Calculated properties

Task: estimate the rev-vdW-DF2 result for a lone Co adatom on biaxially stretched single-layer WSe2 (3% tensile strain) (remark: the same calculation in r2SCAN+rVV10 missed its lab check on metal adatoms; the adatom is metastable, as it's lower once it enters or rearranges the surface).
Answer: adsorption energy from the free atom (negative if bound) -2.223 eV